First-principles data

At the HSE06 level, a (10-10) film of Rb2NaRhBr6 (about 13 Å thick (on the ordered crystal's own axes), with Tl for the outermost Rb) shows a theoretical direct gap E_g,dir of 2.948 eV. At the HSE06+D3 level, a sheet of SbS2 (C2/m) (1 layer) shows a theoretical direct gap E_g,dir of 2.870 eV. According to vdW-DF2, SrAu2SnS4 (I222) has a theoretical direct gap E_g,dir of 1.447 eV. At the HSE06 level, the (100) face of Ge₃Si₂C (No. 119) (H-terminated 7.4 Å slab) shows a theoretical direct gap E_g,dir of 1.078 eV.